DFT results

The reaction O-H* + GeCl4 → O-GeCl3* + HCl (first ligand exchange) on (101) surface of α-cristobalite SiO2 with 4.9 Q³ silanols per nm² (1.63 nm² supercell) was studied in r2SCAN+rVV10 (remark: so low a frequency is only rough), where its lower bound on the magnitude of the unstable-mode frequency at the transition state equals 76 cm-1.